DFT results

1. Ru4AuGa5 (P4/mmm): GGA-PBEsol (remark: without LO-TO splitting) highest zone-center phonon 238 cm-1
2. La4Ge2SSe (Cmmm), at 0.5 GPa: r²SCAN lattice constant a 8.676 Å, lattice constant b 12.23 Å, lattice constant c 4.335 Å, density 5.864 g/cm³, mean distance to the nearest neighbour 3.044 Å, shortest distance from La to its first shell of neighbours 3.029 Å